DFT results

Q: What does r²SCAN give for HfZrO4 (space group P21/c, #14)?
A: The theoretical density is 7.27 g/cc, the formation energy ΔEcp relative to the most competing phases is 52 meV per atom and the energy of cohesion is 7.62 eV/atom.

Q: What does r2SCAN+rVV10 give for Cs2CaH4 (space group I4/mmm)?
A: The net magnetization is 0.0 μB per atom.

Task: estimate the r²SCAN result for La3FeO6 (space group Cmc21, #36).
Answer: theoretical density 5.96 g/cc, formation energy ΔEcp relative to the most competing phases 1 meV per atom and energy of cohesion 6.59 eV/atom

Task: estimate the r2SCAN+rVV10 result for InSbSe3 (010) (space group Cmc21, #36).
Answer: semilocal electron affinity χ = E_vac − EC 4.96 eV and VBM depth below vacuum (semi-local functional) 5.37 eV

Task: estimate the r²SCAN result for Mo3Mn3B4 (013) (space group Amm2, #38).
Answer: E_surf 3.0 J m-2

Task: estimate the r²SCAN result for PdPb2 (space group I4/mcm, #140) (no spin).
Answer: theoretical density 12.20 g/cc, energy of cohesion 3.46 eV/atom and DOS(EF) 0.499 per eV per atom

Q: What does r2SCAN+rVV10 give for Ag2CdSnTe2Se2 (space group Fmm2)?
A: The atomic volume is 30 Å³/atom.

Task: estimate the r²SCAN result for LaRh5P2 (space group Immm, #71).
Answer: atomic volume 16 Å³/atom